Calculated properties

[r²SCAN] amorphous In-Zn oxide (In:Zn = 2:1), O atom (bonded to 3 In and 1 Zn; 3.99 Å from the defect) at interstitial H (charge -1; as H on metal; nearest metals In at 1.9 Å, In at 2.0 Å, In at 2.2 Å, In at 3.0 Å and Zn at 3.3 Å) (remark: such values missed their lab check; a learned potential made the glass; usually not the lowest form at this charge; includes a lasting rearrangement of the glass): quadrupole coupling C_Q of ¹⁷O = -3.38 MHz, field-gradient asymmetry η = 0.67
[r2SCAN+rVV10] one Ca atom on free-standing monolayer h-BN with a four-atom hole (one N and its three neighbours) whose 6 rim atoms each carry one H, where it lands, in a periodic sheet of 74 atoms: highest filled level relative to the vacuum (on the atom's side) = -3.53 eV, lowest empty level relative to the vacuum (on the atom's side) = -1.84 eV
[PW6B95-D3(BJ)//ωB97X-D3(BJ)] entrance-channel complex of the gas-phase Nb(CH3O)5 + NH2 → Nb(CH3O)4(HCHO) + NH3 abstraction, in the doublet electronic state (remark: not checked against measurements): enthalpy at 298 K relative to the separated reactants = -47.8 kJ/mol
[r2SCAN with HSE06 band edges + a polaron self-interaction correction] Si2CN4 (Aea2), point defect Ga_C (remark: the host's gap may be too narrow; this method missed its lab check): transition level above valence band (0/-1) = 2.15 eV, transition level below conduction band (0/-1) = 3.62 eV
[HSE06 on r2SCAN geometries] amorphous In-Ga oxide (In:Ga = 1:1), O atom (bonded to 3 In and 1 Ga; 2.46 Å from the defect) at an O vacancy (charge 0; the missing O was bonded to 3 In and 1 Ga; nearest metals Ga at 1.6 Å, In at 2.1 Å, In at 2.3 Å, In at 2.6 Å and In at 3.2 Å) (remark: such values missed their lab check; a learned potential made the glass): quadrupole coupling C_Q of ¹⁷O = 4.03 MHz
[HSE06 on r2SCAN geometries] amorphous Ga-Zn mixed oxide with a molar Ga-to-Zn ratio of 1:2, Zn atom (bonded to 4 O at 1.91 to 2.11 Å) (the higher in coupling of 2 such), sample 5, generated by quenching, no defect introduced (remark: such values missed their lab check; a learned potential made the glass): quadrupole coupling C_Q of ⁶⁷Zn = 19.9 MHz
[rev-vdW-DF2//r2SCAN+rVV10] diamond(100)-(2×1), with one H on each dimer atom, after replacing 11.9 H per nm² by F, removal of one surface atom as CF(g), surface unit cell of 1.01 nm² (remark: not checked against measurements; an upper bound): removal energy (at the easiest site found, with any ligands taken from the surface) = 8.66 eV
[rev-vdW-DF2] α-cristobalite SiO2(101) surface with 4.9 single silanol groups per nm², band of the skeletal bend at CH bonded to two C and Hf (the lower in wavenumber of 2 such; 2 modes per cell) at the reacting site before the step O-Hf(C5H5)(OH)2* + H2O → O-Hf(OH)3* + CpH (earlier: HfCp(NMe2)3 binds at O-H and loses NMe2 as HNMe2, then H2O replaces the grafted group's NMe2 with OH, releasing HNMe2 (twice)), 1.6 nm² supercell (remark: not checked against measurements): infrared intensity (per cell, field normal to the surface) = 0.5 km/mol
[optB88-vdW//rev-vdW-DF2] the reaction AlI3* → AlI2* + I* on Al-terminated Al3Ti(110) precovered with 3.6 N(CH3)2 per nm², 1.4 nm² cell (remark: the same calculation in rev-vdW-DF2 missed its lab check on clean surfaces' barriers; the barrier may be too high, as the path starts above the reactants' lowest state; the saddle has no imaginary mode on a rigid slab; the layer rearranges into a higher form than its reference, and a lower one may exist): energy of the transition state relative to the gas-phase reactant = -0.45 eV, energy of the transition state less that on the clean surface, both relative to the gas = 1.92 eV
[r2SCAN+rVV10] Ce-substituted wurtzite ZnO (cation-site fraction 4.17%) with compensating cation vacancies (cation-site fraction 4.17%), unstressed, one Zn44Ce2O48 SQS, uniform polarity inversion across the flat-layer hexagonal state (remark: includes an atom's hop to another site): mean travel of the anions relative to the cations = 1.291 Å, effective charge of an anion over its travel = -2.01 e
[TASK] near-interface oxygen interstitial in Al2O3/4H-SiC(0001), 0.4 Å into the amorphous Al2O3 from interface 2, the C face, (000-1), of 4H-SiC against Al2O3, bonded to 1 C + 2 Si at charge +2, bonded to 1 Al + 1 C at charge -2 (remark: one site in one model; includes a wider rearrangement of the stack; involves a charge that breaks a bond of the interface's own; not converged with the cell's size; the same calculation in HSE06 missed its lab check): transition level above valence band of 4H-SiC (0/-2) = 0.54 eV
[r²SCAN] TiSi2 (Cmcm), freestanding 4.28-nm-thick (010)-oriented thin film, 31-atomic-layer slab, Si-terminated on both sides, unrelaxed spacing of 1.99 Å to the subsurface Ti layer, T = 300 K, transport along [100], projected onto atomic spheres: share of the ballistic conductance (layer 19 from the top, Si) = 0.5 %, share of the ballistic conductance (layer 20 from the top, Ti) = 5.6 %, share of the ballistic conductance (layer 21 from the top, Si) = 1.1 %, share of the ballistic conductance (layer 22 from the top, Ti) = 5.3 %, share of the ballistic conductance (layer 23 from the top, Si) = 0.5 %, share of the ballistic conductance (layer 24 from the top, Si) = 0.5 %
[optB86b-vdW on r2SCAN geometries] ZrSi2 (Cmcm), Na on Zr's site (remark: not checked against measurements): solution energy (against bulk Na and bulk Zr) = 3.27 eV
[RPBE on r2SCAN geometries] TaC (Fm-3m), vacancy-mediated Ir diffusion, substitutional on the C site, paired with V_C (remark: not checked against measurements): solute-vacancy binding energy (positive if they attract) = 0.15 eV
[r²SCAN] InP, (N_P + Be_In) complex, charge +2, Cs symmetry, local vibrational mode: the 7th highest of 9 found about its light atoms, in a phonon gap: share of the mode's kinetic energy (on a P 1.62 Å from the defect's N) = 0.19, share of the mode's kinetic energy (on a P 2.16 Å from the defect's Be, the higher in share of 2 such) = 0.18, share of the mode's kinetic energy (on a P 2.16 Å from the defect's Be, the lower in share of 2 such) = 0.18, share of the mode's kinetic energy (on the defect's N) = 0.14, share of the mode's kinetic energy (on the defect's Be) = 0.08, share of the mode's kinetic energy (on a nearby In, the higher in share of 2 such) = 0.03
[PBEsol] a single P adatom on Al(100) (remark: not checked against measurements): adsorption energy from the free atom (negative if bound) = -4.915 eV
[HSE06] HfO2 (Pca21), (Zr_Hf + F_O) complex, most stable configuration of each charge state (remark: not checked against measurements): relaxation volume (charge +1, Fermi level at the valence band top) = 1.1 Å³, relaxation volume (charge +1, Fermi level at the conduction band bottom) = 2.5 Å³, slope of the formation energy with tensile biaxial strain in the (001) plane (charge +1, Fermi level at the valence band top) = -20 meV/%, slope of the formation energy with tensile strain under uniaxial stress along [100] (charge +1, Fermi level at the valence band top) = -26 meV/%
[RPBE] Al3V (I4/mmm), interstitial C next to a vacancy of Al, vacancy on the 4d Al site, D022 structure (remark: not checked against measurements): formation energy relative to that of C's most stable site (extreme Al-rich limit, where a native defect costs no energy) = 1.52 eV, formation energy relative to that of C's most stable site (extreme V-rich limit, where a native defect costs no energy) = 0.83 eV, formation energy relative to that of C's most stable site (chemical potentials midway between their two extremes) = 1.18 eV
[HSE06] AlN, (H_i + Sc_Al) complex, charge 0, spin 1/2, about Cs symmetry, nucleus: N with 4 Al at 1.89 to 1.93 Å and 1 H at 2.09 Å, 2.09 Å from the atom with the most spin, mean of 2 alike (remark: this charge is never the stable one): principal ¹⁴N hyperfine value (smallest in size) = 8.23 MHz, principal ¹⁴N hyperfine value (middle in size) = 8.26 MHz, principal ¹⁴N hyperfine value (largest in size) = 19.7 MHz, core-polarization part of the isotropic ¹⁴N hyperfine coupling = -3.44 MHz
[r2SCAN-D4//ωB97X-D3(BJ)] gas-phase reaction (cod)Rh(acac) + SiH2Cl2 → (cod)Rh(SiHCl2) + acacH, Hacac: acetylacetone (enol), acac: acetylacetonate, cod: 1,5-cyclooctadiene (remark: not checked against measurements): transition-state enthalpy at 298 K (relative to the separated reactants, singlet path, step 2 of 2) = 54.6 kJ/mol
[optB86b-vdW on r2SCAN geometries] RuSi (Pm-3m), interstitial Sn (remark: not checked against measurements; it pushes an atom of Si off its site): solution energy (against bulk Sn) = 7.88 eV
[r²SCAN] an N vacancy near the interface of Al2O3 on GaN(0001), 1.5 Å into the GaN from interface 1, the Ga face, (0001), of GaN against Al2O3 (remark: one site in one model; the defect moves or rebonds away from this site; includes a wider rearrangement of the stack; the same calculation in HSE06 missed its lab check): transition level above valence band of GaN (+3/+1) = 1.09 eV
[HSE06] rhombohedral BaTiO3, point defect Co_Ba (remark: a further charge may be stable; this method missed its lab check): highest stable charge = 3 e, lowest stable charge = -1 e
[r2SCAN on HSE06 geometries] MgO, (Ti_Mg + N_O) complex, charge +2, spin 1/2, about C2v symmetry, nucleus: Mg with 5 O at 2.06 to 2.10 Å and 1 N at 2.25 Å, 2.25 Å from the atom with the most spin (remark: the isotropic part lacks core polarization): isotropic ²⁵Mg hyperfine coupling a = 1.81 MHz, axial ²⁵Mg hyperfine coupling b (A∥ = a + 2b) = -0.13 MHz
[PBEsol (partly with r2SCAN force constants) + T-matrix and Boltzmann transport] ZnSe, zinc monovacancy (V_Zn), charge state -2, free-carrier scattering neglected, defect concentration 1 × 10²⁰ cm⁻³ (remark: the same calculation in r2SCAN missed its lab check on dopants that give free carriers; the defect's scattering is probably a little low; a lower structure may have been missed; this charge state may not be the stable one): lattice thermal conductivity at 300 K (free paths limited by boundaries to 20 nm) = 2.91 W/(m K), lattice thermal conductivity at 300 K (free paths limited by boundaries to 100 nm) = 4.98 W/(m K), lattice thermal conductivity at 300 K (free paths limited by boundaries to 1000 nm) = 8.05 W/(m K)
[r²SCAN] non-crystalline In–Ga–Zn oxide with [In]:[Ga]:[Zn] = 10:1:1, In atom (bonded to 6 O; 2.82 Å from the defect) at interstitial H (charge -1; as a hydroxyl; nearest metals In at 2.6 Å, In at 2.6 Å, In at 2.8 Å, In at 2.9 Å and Zn at 2.9 Å) (remark: such values missed their lab check, which had only other elements; a learned potential made the glass; metals trap two of the electrons, and in HSE06 such forms are almost never as stable as charge +1; includes a lasting rearrangement of the glass; the sign means little, as η is near 1): quadrupole coupling C_Q of ¹¹⁵In = -112 MHz, field-gradient asymmetry η = 0.96
[ωB97X-D3(BJ)] homogeneous gas-phase protolytic reaction between Mo(CH3O)F5 and CH3OH producing Mo(CH3O)2F4 and HF: activation entropy at 298 K and 1 bar (from separated reactants, singlet path) = -189.7 J/(mol K), zero-point contribution to the activation enthalpy (from separated reactants, singlet path) = 1.6 kJ/mol
[a mean-field microkinetic model on optB88-vdW//rev-vdW-DF2 (worse than guessing on published processes)] thermal ALD of IrAl on Al/Ir-terminated IrAl(110) from Ir(Me-amd)(CO)2, then AlH(CH3)2, doses: 10 Pa for 2 s then 100 Pa for 10 s, with 5 s purges, Me-amd: N,N'-dimethylacetamidinate (remark: this model missed its lab check; growth from the precursor alone may be false; the precursor already loosens a ligand as it lands; the model has no sink for the precursor's carbon, so any that stays limits growth; unlimited, CVD-like growth from an endless supply of gas, off the film's composition, with solid C favoured; not yet steady): net Al growth per cycle (200 °C) = 0.00 atoms/nm², net Ir growth per cycle (200 °C) = 12 atoms/nm²
[r2SCAN on HSE06 geometries] GaAs, point defect W_Ga, q = +1, S = 1, ~T_d: net spin on all the As atoms = 0.11 electrons, net spin on all the Ga atoms = 0.32 electrons, net spin on all the W atoms = 1.57 electrons
[HSE06] C_O-F complex near the a-SiO2/a-InGaZnO4 interface, 5.4 Å deep in a-InGaZnO4, measured from interface 1 (remark: one site in one model; includes a wider rearrangement of the stack; an unsure charge correction; not checked against measurements): binding energy (positive if bound) relative to a free F atom (charge +3 before and after) = 5.74 eV
[r2SCAN+rVV10//rev-vdW-DF2] N2H4(ads) → 2 NH2(ads) on Mo(110) with 5.3 preadsorbed Cl atoms per nm², 1.12 nm² surface supercell (remark: the same calculation in rev-vdW-DF2 missed its lab check on clean surfaces' barriers; the layer rearranges into a higher form than its reference, and a lower one may exist): activation barrier from the adsorbed reactant = 0.37 eV, reverse activation barrier from the separately adsorbed products = 2.79 eV, energy of the transition state less that on the clean surface, both relative to the gas = 0.26 eV
[HISS + one-dimensional multiphonon theory with HSE06 coupling] monoclinic ZrO2 (P21/c), Pt on Zr's site, net spin 2 μB at charge +2 and 1 μB at charge +1 (remark: the same atoms are lower as another defect; the host also self-traps holes; other routes probably dominate; such values missed their lab check badly, and real capture can be far faster): direct multiphonon capture cross-section at 300 K (hole capture at charge +1) = 2.1e-19 cm²